Crystal; Symmetry; Case; Functional; Formation energy [eV per atom]
LaRu3B2; P6/mmm; -; DFT (PBEsol); -0.41
Sr5La6Nb4O24; I41/a; -; hybrid DFT (HSE06); -3.21
MgAu2In2; Pmmn; -; DFT (r2SCAN); -0.41
La4ON2; R-3m; spin-restricted; r²SCAN+rVV10; -1.83